Relaxed structures from a DFT study of RuO4 adsorbed on aminated monoclinic HfO2(001), with 3.8 bridging NH2 and 3.8 bridging OH per nm²

They can include metastable forms and reference structures, such as a clean host or a free molecule. Learned potentials proposed many of the starting structures, and made any amorphous part.

A slab (H24Hf32N8O68Ru), relaxed in r2SCAN+rVV10 with the first 40 atoms held:
133
Lattice="10.179 0 0 0 10.3684 0 0 0 29" pbc="T T F"
H 4.284 1.05 5.001
H 9.373 1.047 5
H 4.287 6.232 5
H 9.374 6.232 5.001
H 3.098 2.048 5.49
H 8.188 2.046 5.488
H 3.101 7.231 5.486
H 8.187 7.23 5.488
N 3.767 1.36 5.815
N 8.857 1.359 5.814
N 3.769 6.543 5.813
N 8.856 6.543 5.814
O 4.429 3.962 6.258
O 9.518 3.962 6.258
O 4.428 9.146 6.258
O 9.518 9.146 6.258
H 0.518 0.019 6.366
H 5.608 0.019 6.365
H 0.519 5.203 6.365
H 5.607 5.203 6.369
O 1.145 0.739 6.639
O 6.234 0.739 6.64
O 1.146 5.925 6.638
O 6.234 5.923 6.642
Hf 2.993 4.974 7.156
Hf 8.082 4.974 7.157
Hf 2.992 10.159 7.157
Hf 8.082 10.158 7.157
Hf 5.071 2.413 7.383
Hf 10.161 2.412 7.382
Hf 5.071 7.597 7.383
Hf 10.16 7.596 7.383
O 1.775 3.385 7.637
O 6.864 3.384 7.637
O 1.775 8.568 7.637
O 6.864 8.569 7.637
O 3.574 1.24 8.471
O 8.664 1.239 8.471
O 3.574 6.424 8.47
O 8.663 6.423 8.471
O 4.039 3.897 8.772
O 9.128 3.897 8.773
O 4.04 9.082 8.774
O 9.126 9.081 8.778
O 0.782 1.69 9.328
O 5.872 1.69 9.329
O 0.782 6.875 9.327
O 5.871 6.876 9.328
Hf 2.465 2.774 9.655
Hf 7.554 2.776 9.657
Hf 2.464 7.96 9.654
Hf 7.551 7.962 9.66
Hf 4.703 0.221 10.113
Hf 9.787 0.223 10.11
Hf 4.697 5.406 10.107
Hf 9.785 5.408 10.109
O 1.318 4.299 10.364
O 6.408 4.298 10.367
O 1.323 9.488 10.362
O 6.414 9.486 10.377
O 3.13 1.332 11.05
O 3.129 6.517 11.042
O 8.214 6.52 11.049
O 8.216 1.333 11.051
O 3.621 3.838 11.326
O 8.711 3.84 11.327
O 3.628 9.023 11.326
O 8.716 9.028 11.343
O 0.342 0.867 12.011
O 5.431 0.866 12.023
O 0.335 6.051 12.011
O 5.431 6.053 12.009
Hf 2.053 4.949 12.261
Hf 7.147 4.95 12.267
Hf 2.054 10.127 12.265
Hf 7.157 10.139 12.286
Hf 4.277 2.396 12.718
Hf 9.374 2.398 12.719
Hf 4.297 7.588 12.713
Hf 9.375 7.587 12.727
O 0.888 3.471 13.032
O 5.969 3.47 13.032
O 0.909 8.625 13.008
O 5.998 8.645 13.032
O 2.694 1.273 13.618
O 7.802 1.284 13.626
O 2.723 6.457 13.6
O 7.794 6.463 13.616
O 3.18 3.936 13.893
O 8.27 3.942 13.893
O 3.196 9.124 13.892
O 8.291 9.138 13.939
O 10.049 1.823 14.73
O 4.972 6.995 14.744
O 10.064 6.976 14.74
O 4.931 1.825 14.752
Hf 1.676 2.755 14.979
Hf 6.745 2.76 14.973
Hf 1.692 7.914 14.963
Hf 6.77 7.949 14.986
Hf 3.737 0.205 15.232
Hf 3.76 5.389 15.214
Hf 8.84 5.391 15.224
Hf 8.842 0.245 15.291
O 0.536 9.591 15.62
O 0.52 4.435 15.703
O 5.619 4.46 15.702
O 5.6 9.63 15.678
H 1.144 10.305 15.942
H 1.146 5.15 15.998
H 6.241 5.175 16
H 6.22 10.367 15.959
O 7.302 1.205 16.12
O 2.323 6.383 16.129
O 7.42 6.419 16.146
O 2.28 1.208 16.155
N 2.997 3.805 16.544
N 8.068 3.799 16.54
N 2.989 8.976 16.537
N 8.06 9.003 16.601
H 8.746 3.106 16.835
H 3.672 8.291 16.838
H 3.67 3.116 16.862
H 8.727 8.314 16.928
O 9.682 1.003 17.389
H 2.493 4.114 17.365
H 7.556 4.076 17.37
H 2.471 9.245 17.366
H 7.526 9.303 17.409
O 1.242 2.719 18.729
Ru 0.467 1.224 18.78
O 1.576 10.335 18.948
O 9.616 1.213 20.112

A slab (H24Hf32N8O68Ru), relaxed in r2SCAN+rVV10 with the first 40 atoms held:
133
Lattice="10.179 0 0 0 10.3684 0 0 0 29" pbc="T T F"
H 4.284 1.05 5.001
H 9.373 1.047 5
H 4.287 6.232 5
H 9.374 6.232 5.001
H 3.098 2.048 5.49
H 8.188 2.046 5.488
H 3.101 7.231 5.486
H 8.187 7.23 5.488
N 3.767 1.36 5.815
N 8.857 1.359 5.814
N 3.769 6.543 5.813
N 8.856 6.543 5.814
O 4.429 3.962 6.258
O 9.518 3.962 6.258
O 4.428 9.146 6.258
O 9.518 9.146 6.258
H 0.518 0.019 6.366
H 5.608 0.019 6.365
H 0.519 5.203 6.365
H 5.607 5.203 6.369
O 1.145 0.739 6.639
O 6.234 0.739 6.64
O 1.146 5.925 6.638
O 6.234 5.923 6.642
Hf 2.993 4.974 7.156
Hf 8.082 4.974 7.157
Hf 2.992 10.159 7.157
Hf 8.082 10.158 7.157
Hf 5.071 2.413 7.383
Hf 10.161 2.412 7.382
Hf 5.071 7.597 7.383
Hf 10.16 7.596 7.383
O 1.775 3.385 7.637
O 6.864 3.384 7.637
O 1.775 8.568 7.637
O 6.864 8.569 7.637
O 3.574 1.24 8.471
O 8.664 1.239 8.471
O 3.574 6.424 8.47
O 8.663 6.423 8.471
O 4.039 3.897 8.773
O 9.128 3.897 8.773
O 4.04 9.082 8.774
O 9.126 9.081 8.778
O 0.782 1.69 9.328
O 5.872 1.69 9.329
O 0.782 6.875 9.327
O 5.871 6.875 9.328
Hf 2.465 2.775 9.655
Hf 7.554 2.776 9.657
Hf 2.464 7.96 9.654
Hf 7.551 7.962 9.661
Hf 4.703 0.221 10.113
Hf 9.787 0.223 10.111
Hf 4.697 5.406 10.107
Hf 9.785 5.408 10.109
O 1.318 4.299 10.365
O 6.409 4.298 10.368
O 1.323 9.488 10.363
O 6.414 9.486 10.377
O 3.129 6.517 11.042
O 8.215 6.52 11.049
O 3.13 1.332 11.05
O 8.216 1.333 11.051
O 3.622 3.838 11.327
O 8.711 3.84 11.327
O 3.628 9.023 11.327
O 8.716 9.028 11.343
O 0.342 0.868 12.011
O 5.432 0.867 12.023
O 0.335 6.052 12.011
O 5.431 6.053 12.009
Hf 2.053 4.949 12.261
Hf 7.147 4.95 12.267
Hf 2.054 10.128 12.265
Hf 7.157 10.139 12.286
Hf 4.277 2.396 12.718
Hf 9.375 2.399 12.719
Hf 4.297 7.588 12.713
Hf 9.375 7.587 12.727
O 0.888 3.472 13.033
O 5.969 3.471 13.033
O 0.909 8.625 13.009
O 5.998 8.645 13.032
O 2.694 1.273 13.618
O 7.802 1.284 13.626
O 2.723 6.458 13.601
O 7.794 6.463 13.616
O 3.181 3.937 13.893
O 8.27 3.943 13.894
O 3.196 9.124 13.892
O 8.291 9.138 13.939
O 10.049 1.823 14.73
O 4.972 6.996 14.745
O 10.064 6.976 14.74
O 4.931 1.825 14.753
Hf 1.676 2.756 14.98
Hf 6.745 2.76 14.973
Hf 1.692 7.915 14.964
Hf 6.77 7.949 14.986
Hf 3.737 0.205 15.232
Hf 3.761 5.39 15.214
Hf 8.84 5.391 15.225
Hf 8.842 0.245 15.291
O 0.536 9.591 15.621
O 0.521 4.436 15.704
O 5.619 4.46 15.702
O 5.6 9.63 15.68
H 1.145 10.305 15.943
H 1.146 5.151 15.998
H 6.241 5.175 16
H 6.22 10.367 15.96
O 7.303 1.205 16.121
O 2.323 6.384 16.129
O 7.42 6.42 16.147
O 2.28 1.208 16.154
N 2.998 3.805 16.544
N 8.068 3.8 16.541
N 2.989 8.977 16.537
N 8.06 9.004 16.6
H 8.744 3.104 16.837
H 3.673 8.293 16.838
H 3.672 3.118 16.861
H 8.726 8.314 16.929
O 9.681 1.003 17.392
H 2.494 4.115 17.366
H 7.555 4.078 17.37
H 2.471 9.246 17.366
H 7.526 9.304 17.408
O 1.243 2.715 18.732
Ru 0.467 1.221 18.783
O 1.575 10.331 18.948
O 9.618 1.209 20.115

A slab (H24Hf32N8O68Ru), relaxed in r2SCAN+rVV10 with the first 40 atoms held:
133
Lattice="10.179 0 0 0 10.3684 0 0 0 29" pbc="T T F"
H 4.284 1.05 5.001
H 9.373 1.047 5
H 4.287 6.232 5
H 9.374 6.232 5.001
H 3.098 2.048 5.49
H 8.188 2.046 5.488
H 3.101 7.231 5.486
H 8.187 7.23 5.488
N 3.767 1.36 5.815
N 8.857 1.359 5.814
N 3.769 6.543 5.813
N 8.856 6.543 5.814
O 4.429 3.962 6.258
O 9.518 3.962 6.258
O 4.428 9.146 6.258
O 9.518 9.146 6.258
H 0.518 0.019 6.366
H 5.608 0.019 6.365
H 0.519 5.203 6.365
H 5.607 5.203 6.369
O 1.145 0.739 6.639
O 6.234 0.739 6.64
O 1.146 5.925 6.638
O 6.234 5.923 6.642
Hf 2.993 4.974 7.156
Hf 8.082 4.974 7.157
Hf 2.992 10.159 7.157
Hf 8.082 10.158 7.157
Hf 5.071 2.413 7.383
Hf 10.161 2.412 7.382
Hf 5.071 7.597 7.383
Hf 10.16 7.596 7.383
O 1.775 3.385 7.637
O 6.864 3.384 7.637
O 1.775 8.568 7.637
O 6.864 8.569 7.637
O 3.574 1.24 8.471
O 8.664 1.239 8.471
O 3.574 6.424 8.47
O 8.663 6.423 8.471
O 4.038 3.897 8.773
O 9.128 3.896 8.773
O 4.037 9.081 8.778
O 9.13 9.082 8.774
O 0.783 1.689 9.328
O 5.871 1.691 9.329
O 0.782 6.874 9.327
O 5.871 6.876 9.328
Hf 2.465 2.776 9.657
Hf 7.554 2.774 9.655
Hf 2.461 7.962 9.66
Hf 7.554 7.96 9.655
Hf 4.698 0.223 10.111
Hf 9.793 0.221 10.113
Hf 4.696 5.409 10.108
Hf 9.787 5.406 10.107
O 1.319 4.298 10.368
O 6.408 4.3 10.364
O 1.324 9.485 10.377
O 6.413 9.488 10.362
O 8.22 1.332 11.05
O 3.125 6.52 11.049
O 8.219 6.517 11.043
O 3.127 1.334 11.051
O 3.622 3.84 11.327
O 8.711 3.838 11.326
O 3.626 9.027 11.343
O 8.718 9.023 11.327
O 0.342 0.867 12.022
O 5.431 0.867 12.012
O 0.342 6.053 12.009
O 5.424 6.051 12.011
Hf 2.057 4.95 12.267
Hf 7.143 4.949 12.261
Hf 2.067 10.139 12.286
Hf 7.144 10.127 12.265
Hf 4.285 2.398 12.719
Hf 9.366 2.396 12.718
Hf 4.286 7.587 12.727
Hf 9.386 7.588 12.713
O 0.879 3.471 13.032
O 5.978 3.471 13.032
O 0.909 8.645 13.032
O 5.998 8.625 13.009
O 2.712 1.284 13.626
O 7.784 1.273 13.618
O 2.705 6.462 13.616
O 7.812 6.457 13.601
O 3.181 3.942 13.893
O 8.27 3.937 13.893
O 3.201 9.138 13.939
O 8.286 9.123 13.892
O 4.959 1.824 14.729
O 4.974 6.976 14.74
O 10.062 6.996 14.744
O 10.02 1.825 14.753
Hf 1.656 2.76 14.973
Hf 6.766 2.755 14.979
Hf 1.681 7.949 14.986
Hf 6.781 7.915 14.964
Hf 8.827 0.204 15.232
Hf 3.751 5.391 15.224
Hf 8.85 5.39 15.214
Hf 3.753 0.245 15.29
O 5.626 9.592 15.621
O 5.61 4.435 15.704
O 0.53 4.46 15.702
O 0.511 9.63 15.679
H 6.234 10.307 15.941
H 1.151 5.175 16.002
H 6.236 5.15 15.998
H 1.131 10.366 15.959
O 2.212 1.204 16.12
O 2.331 6.42 16.147
O 7.413 6.383 16.13
O 7.369 1.207 16.154
N 2.979 3.799 16.541
N 8.088 3.804 16.542
N 8.077 8.978 16.539
N 2.972 9.004 16.601
H 3.655 3.105 16.836
H 8.757 8.292 16.844
H 8.763 3.116 16.857
H 3.639 8.315 16.93
O 4.588 1.002 17.39
H 2.466 4.077 17.369
H 7.585 4.108 17.367
H 2.438 9.305 17.41
H 7.558 9.252 17.366
O 6.317 2.724 18.732
Ru 5.547 1.227 18.784
O 6.661 10.343 18.952
O 4.515 1.213 20.114

A slab (H24Hf32N8O68Ru), relaxed in r2SCAN+rVV10 with the first 40 atoms held:
133
Lattice="10.179 0 0 0 10.3684 0 0 0 29" pbc="T T F"
H 4.284 1.05 5.001
H 9.373 1.047 5
H 4.287 6.232 5
H 9.374 6.232 5.001
H 3.098 2.048 5.49
H 8.188 2.046 5.488
H 3.101 7.231 5.486
H 8.187 7.23 5.488
N 3.767 1.36 5.815
N 8.857 1.359 5.814
N 3.769 6.543 5.813
N 8.856 6.543 5.814
O 4.429 3.962 6.258
O 9.518 3.962 6.258
O 4.428 9.146 6.258
O 9.518 9.146 6.258
H 0.518 0.019 6.366
H 5.608 0.019 6.365
H 0.519 5.203 6.365
H 5.607 5.203 6.369
O 1.145 0.739 6.639
O 6.234 0.739 6.64
O 1.146 5.925 6.638
O 6.234 5.923 6.642
Hf 2.993 4.974 7.156
Hf 8.082 4.974 7.157
Hf 2.992 10.159 7.157
Hf 8.082 10.158 7.157
Hf 5.071 2.413 7.383
Hf 10.161 2.412 7.382
Hf 5.071 7.597 7.383
Hf 10.16 7.596 7.383
O 1.775 3.385 7.637
O 6.864 3.384 7.637
O 1.775 8.568 7.637
O 6.864 8.569 7.637
O 3.574 1.24 8.471
O 8.664 1.239 8.471
O 3.574 6.424 8.47
O 8.663 6.423 8.471
O 4.038 3.897 8.774
O 9.129 3.897 8.773
O 4.038 9.082 8.774
O 9.127 9.081 8.775
O 0.783 1.688 9.327
O 5.871 1.691 9.33
O 0.782 6.873 9.327
O 5.87 6.877 9.331
Hf 2.464 2.776 9.657
Hf 7.554 2.777 9.657
Hf 2.464 7.959 9.656
Hf 7.554 7.96 9.659
Hf 4.697 0.223 10.11
Hf 9.787 0.222 10.11
Hf 4.699 5.406 10.11
Hf 9.787 5.407 10.111
O 1.319 4.3 10.37
O 6.413 4.305 10.365
O 1.319 9.48 10.371
O 6.41 9.484 10.369
O 3.128 1.333 11.046
O 8.218 1.333 11.045
O 3.128 6.518 11.046
O 8.215 6.517 11.053
O 3.624 3.84 11.329
O 8.716 3.84 11.327
O 3.625 9.023 11.33
O 8.714 9.022 11.335
O 0.342 0.87 12.012
O 5.426 0.861 12.017
O 5.426 6.047 12.018
O 0.339 6.056 12.017
Hf 2.058 4.952 12.269
Hf 7.148 4.952 12.269
Hf 2.056 10.131 12.268
Hf 7.144 10.13 12.269
Hf 4.288 2.402 12.718
Hf 9.382 2.405 12.716
Hf 4.288 7.587 12.72
Hf 9.374 7.585 12.731
O 0.896 3.469 13.033
O 5.994 3.453 13.014
O 5.989 8.639 13.032
O 0.886 8.656 13.042
O 2.707 1.278 13.609
O 7.806 1.276 13.605
O 2.71 6.464 13.613
O 7.793 6.461 13.63
O 3.191 3.943 13.899
O 8.284 3.944 13.893
O 3.188 9.123 13.898
O 8.273 9.121 13.907
O 4.959 1.827 14.747
O 10.054 1.821 14.752
O 4.963 7.004 14.754
O 10.05 7.001 14.761
Hf 6.774 2.749 14.968
Hf 1.685 2.761 14.987
Hf 1.681 7.944 14.992
Hf 6.759 7.947 15.001
Hf 3.75 0.218 15.22
Hf 8.848 0.214 15.218
Hf 3.754 5.401 15.226
Hf 8.846 5.39 15.232
O 5.625 4.447 15.649
O 5.625 9.664 15.642
O 0.531 4.455 15.69
O 0.525 9.638 15.7
H 6.245 0.012 15.952
H 1.151 5.175 15.987
H 6.244 5.157 15.962
H 1.147 10.355 15.996
O 2.315 1.231 16.137
O 7.405 1.216 16.128
O 2.315 6.41 16.139
O 7.402 6.393 16.165
N 8.09 3.796 16.537
N 2.989 9.012 16.55
N 2.996 3.828 16.56
N 8.068 9.014 16.563
H 8.769 3.103 16.829
H 3.664 3.137 16.881
H 3.664 8.328 16.869
H 8.751 8.354 16.917
H 7.548 4.034 17.36
H 2.477 4.13 17.376
H 2.477 9.316 17.37
H 7.569 9.381 17.365
O 5.577 7.689 17.838
O 6.12 5.039 18.53
Ru 6.429 6.661 18.878
O 8.077 7.005 18.875
O 5.862 6.953 20.434
